DFT results

According to LDA, RhCuAl4 [I422] (remark: doubtful) has an average DOS within approximately ±0.2 eV of the Fermi level of 0.381 states/eV per atom.
According to PBEsol, Nd1 Rh2 Si2 (100) [I4/mmm, no. 139] (6.0 Å slab) has an average DOS within approximately ±0.2 eV of the Fermi level of 0.657 states/eV per atom.
At the PBE level, Al4 Cu1 Pt1 (110) [Cmme, no. 67] (6.6 Å slab) shows an average DOS within approximately ±0.2 eV of the Fermi level of 0.376 states/eV per atom.
At the WC level, Mo1 Ti1 (010) [Cmmm, no. 65] (13.9 Å slab) shows an average DOS within approximately ±0.2 eV of the Fermi level of 1.161 states/eV per atom.
According to PBE, C1 N3 Ta2 W2 (11-20) [P3m1, no. 156] (7.3 Å slab) has an average DOS within approximately ±0.2 eV of the Fermi level of 0.438 states/eV per atom.
At the optB88-vdW level, Ti1 W1 (010) [Cmmm, no. 65] (11.4 Å slab) shows an average DOS within approximately ±0.2 eV of the Fermi level of 1.445 states/eV per atom.
At the PBEsol level, rock-salt SnSb [Fm-3m, no. 225] shows an average DOS within approximately ±0.2 eV of the Fermi level of 0.443 states/eV per atom and an average Fermi velocity of 13.60 10⁵ m/s.
According to r2SCAN+rVV10, Fe1 Pd1 (10-10) [P63/mmc, no. 194] (7.0 Å slab) has an average DOS within approximately ±0.2 eV of the Fermi level of 0.740 states/eV per atom, a spin polarisation of the electronic states near the Fermi level of -64.98 % and a max. atomic spin moment ms of 3.192 μ_B.